Calculations on a Zn atom (in C2H5Zn; bonded to C, and to 3 Pd of the surface) of the adsorbed product of the step ZnEt2 → ZnEt* + Et* on bare Pd(111) (coverage 0.95 per nm²) with RPBE ΔSCF on r²SCAN+rVV10 geometries (remark: its lab check passed, but had no case like this; its calibration, in a metal, may not carry over; the product may have lower forms) yield a BE(Zn 2p3/2) relative to the Fermi edge with single-line experimental calibration of 1020.76 eV.
With PBEsol ΔSCF on r²SCAN+rVV10 geometries, we obtain for a surface Zn atom (bonded to 3 S, and to N of the adsorbate; 2.0 Å below the adsorbate-free surface's top heavy atom) beside reacted aniline (bonded to the surface, from which H2S came loose) on zinc-blende ZnS(110) with mixed molecular and dissociated H₂S, one per top Zn, one third as SH and H (adsorption density 0.82 nm⁻²) (remark: its lab check passed, but had no case like this; the surface is metastable, as it has a lower form; its calibration, in a metal, may not carry over; other products may be lower) a Zn 2p3/2 core ionization energy (relative to the vacuum level of the surface with no adsorbate, calibrated using one experimental peak) of 1026.64 eV.
With HSE06 ΔSCF on r²SCAN+rVV10 geometries, we obtain for a surface Zn atom (bonded to 2 F and 3 O; 1.3 Å below the adsorbate-free surface's top heavy atom) beside reacted XeF2 (split into FXe (on O) and F (on Zn)) on fluorinated wurtzite ZnO(10-10), with 11.9 F per nm² (coverage 0.75 per nm²) (remark: its lab check passed, but had no case like this; the surface is metastable, as it has a lower form; its calibration, in a metal, may not carry over; other products may be lower) a Zn 2p3/2 core ionization energy (relative to the vacuum level of the surface with no adsorbate, calibrated using one experimental peak) of 1028.69 eV.